DFT results

Calculations on PtCo$_{2}$FeN (P4/mmm, no. 123) with r2SCAN yield a computed energy gap of 0.00 eV.
Calculations on La$_{2}$PbSe$_{3}$ (P-3m1, no. 164) with PBEsol yield a computed energy gap of 0.00 eV.
With HSE06, we obtain for Al$_{3}$Cu (P6$_{3}$/mmc, no. 194) a computed energy gap of 0.00 eV.
With HSE06, we obtain for La4AsPTe2 (Pmm2) a computed energy gap of 0.00 eV.
With SOGGA11, we obtain for ordered Si$_{4}$Sn$_{0.5}$Ge$_{2.5}$C (Fmm2, no. 42) (+2.25% shear, axes [100] and [010]) a computed energy gap of 0.00 eV.
Calculations on In3AlSbP2As (Ima2) (-2% biaxial strain in the (001) plane) with PBE0 yield a computed energy gap of 1.37 eV.
With WC, we obtain for Mg$_{3}$Au$_{4}$Mn (I4/mmm, no. 139) a computed energy gap of 0.00 eV.
With HSE06, we obtain for AlInScMg (Pmmm, no. 47) a computed energy gap of 0.00 eV.
With PBEsol+DMFT, we obtain for AgPt$_{2}$PdO$_{6}$ (Cmmm, no. 65) a computed energy gap of 0.00 eV.
Calculations on Y$_{3}$Te$_{2}$Se$_{2}$ (C2/m, no. 12) with r2SCAN yield a computed energy gap of 0.00 eV.
With HISS, we obtain for Zr$_{3}$Te (I-4, no. 82) a computed energy gap of 0.00 eV.
Calculations on Ga$_{2}$BPAs$_{2}$ (Imm2, no. 44) (+3% (001) biaxial strain) with evGW0@r2SCAN yield a computed energy gap of 0.99 eV.